Computed values

compound & symmetry & system & lab value & theory & remark & result \\
\hline
NaLiCr$_{2}$S$_{4}$ & Imma & - & - & DFT-PBE & - & computed band gap 0.86 eV \\
Mn$_{3}$AsS$_{2}$ & Immm & - & - & DFT-r2SCAN & - & crystal density 4.80 g/cc; energy of cohesion 3.86 eV atom⁻¹; DOS at the Fermi level 0.207 per eV per atom \\
Sm3AuO6 & P-1 & - & - & DFT-PBE & 4f moments left out & total magnetic moment per atom 0.00 μ_B/atom \\
Cs$_{3}$PdH$_{5}$ & P4/mbm & - & - & DFT-r2SCAN & - & crystal density 4.09 g/cc; energy relative to the most stable decomposition products 21 meV/atom; energy of cohesion 2.29 eV atom⁻¹ \\
ReOsIr & Pnma & - & - & DFT-PBE & - & crystal density 21.73 g/cc; energy relative to the most stable decomposition products -44 meV/atom; energy of cohesion 8.04 eV atom⁻¹; DOS at the Fermi level 0.59 per eV per atom \\
chalcopyrite MgGeP$_{2}$ & - & - & - & r²SCAN+rVV10 & - & volume 21.9 Å^3/atom \\
Ca$_{2}$Cd$_{2}$P$_{2}$Te & R$\bar{3}$m & - & - & DFT-HSE06 & - & computed band gap 1.78 eV \\
LuThBi & I4/mmm & - & - & r²SCAN+rVV10 & - & volume 29.2 Å^3/atom \\
FeCo$_{3}$AlSi & Immm & - & - & DFT-r2SCAN & - & total magnetic moment per atom 1.00 μ_B/atom \\
Li$_{5}$BiO$_{4}$ & P$\bar{1}$ & - & - & DFT-r2SCAN & - & volume 10.9 Å^3/atom \\
BaGa$_{2}$Se$_{4}$ & P4/nbm & - & BaGa2Se4 (SrAl2Se4 type, Cccm): density 4.78 g/cm³ (directly measured density) & DFT-r2SCAN & - & crystal density 4.81 g/cc; energy of cohesion 3.83 eV atom⁻¹ \\
BaAc$_{2}$P$_{2}$ & I4/mmm & - & - & DFT-r2SCAN & - & volume 37.9 Å^3/atom \\
Y3Co2Se2 & R-3m & - & - & DFT (LDA) & - & enthalpy of formation -1.24 eV atom⁻¹ \\
LaPtP & P6$_{3}$/mmc & - & - & DFT-r2SCAN & - & crystal density 9.52 g/cc; energy relative to the most stable decomposition products -90 meV/atom; energy of cohesion 5.89 eV atom⁻¹; DOS at the Fermi level 0.28 per eV per atom \\
CsFe2F7 & Pmc21 & transition: Néel & - & r²SCAN+U fit to orders & - & MFA antiferromagnetic transition temperature T_N by energy-mapping analysis 475 K; Weiss temperature θ from a fit to spin-configuration energies -503 K; width of the magnon spectrum from mapping the energies of magnetic orders onto a spin model 49 meV; spin-wave speed c from a spin model fitted to the energies of magnetic orderings 18.0 km s⁻¹ \\
chalcopyrite CuAlS$_{2}$ & I$\bar{4}$2d & - & band gap 3.5 eV (chalcopyrite, 298 K) & HSEsol & - & computed band gap 3.07 eV \\